Calculated properties

Q: What does r²SCAN+rVV10 give for the (100) facet of Cs2SrCdI6 [I4/m, no. 87]?
A: The γ_surf is 0.22 J/m^2.

Task: estimate the r²SCAN result for the (110) facet of Rh3CuAl4 [P4/mmm, no. 123].
Answer: γ_surf 1.86 J/m^2

Q: What does r²SCAN give for the (10-10) surface of TiV2Pd9 [P-3m1]?
A: The γ_surf is 1.89 J/m^2.

Task: estimate the r²SCAN+rVV10 result for the (103) surface of HgCdGeSiP4 [I-4] (remark: may be polar).
Answer: γ_surf 0.94 J/m^2

Task: estimate the r²SCAN result for the (111) facet of full-Heusler Co2FeAl.
Answer: γ_surf 2.98 J/m^2

Task: estimate the r²SCAN result for the (332) facet of dinickel boride [I4/mcm, no. 140] (treated as non-magnetic).
Answer: γ_surf 2.54 J/m^2

Q: What does r²SCAN give for the (111) facet of ZnGe2(NH3)2(CH3)2SeS3 [P1, no. 1]?
A: The γ_surf is 0.16 J/m^2.

Task: estimate the PBEsol result for the (20-21) facet of TiMnGe [P-62m, no. 189] (treated as non-magnetic).
Answer: γ_surf 2.35 J/m^2

Q: What does r²SCAN give for the (100) facet of BaCu2O2 [I41/amd, no. 141]?
A: The γ_surf is 0.65 J/m^2.

Q: What does r²SCAN give for the (107) facet of niobium monoarsenide [I41md, no. 109]?
A: The γ_surf is 2.04 J/m^2.

Q: What does r²SCAN give for the (110) surface of Sc2Cr3S12 [C2/m] (remark: may be polar)?
A: The γ_surf is 0.42 J/m^2.

Q: What does r²SCAN give for the (221) facet of TaRu3B [Pm-3m, no. 221]?
A: The γ_surf is 2.96 J/m^2.

Q: What does r²SCAN give for the (310) surface of Ti4MnGaAl2 [P4/mmm]?
A: The γ_surf is 2.01 J/m^2.

Task: estimate the r²SCAN result for the (013) facet of dihafnium silicide [Pnma, no. 62].
Answer: γ_surf 2.05 J/m^2

Task: estimate the r²SCAN result for the (0001) facet of Li3GeS2 [R-3m, no. 166].
Answer: γ_surf 0.16 J/m^2

Q: What does r²SCAN give for the (021) facet of Mn3Ir [Cmcm, no. 63]?
A: The γ_surf is 2.04 J/m^2.

Q: What does r²SCAN give for the (11-21) facet of Hf2Nb2Mn6GaAl [P3m1, no. 156]?
A: The γ_surf is 2.21 J/m^2.

Q: What does r²SCAN+U give for the (010) surface of CrWF6 [P21/m] (remark: perhaps lowered by a distortion)?
A: The γ_surf is 0.68 J/m^2.

Task: estimate the r²SCAN result for the (100) surface of Mn3Fe [Immm].
Answer: γ_surf 1.81 J/m^2

Q: What does r²SCAN give for the (10-14) facet of CsMg(BF4)3 [R-3, no. 148]?
A: The γ_surf is 0.30 J/m^2.

Q: What does r²SCAN+rVV10 give for the (110) facet of α-PbO2-type zinc(II) fluoride?
A: The γ_surf is 0.77 J/m^2.

Task: estimate the r²SCAN result for the (01-12) facet of ZrTaN3 [R3c, no. 161].
Answer: γ_surf 1.67 J/m^2

Q: What does r²SCAN+rVV10 give for the (331) facet of cubic boron monoarsenide [F-43m, no. 216] (remark: may be polar)?
A: The γ_surf is 2.11 J/m^2.

Task: estimate the PBEsol result for the (10-14) surface of MgSiN2 [R-3m].
Answer: γ_surf 1.15 J/m^2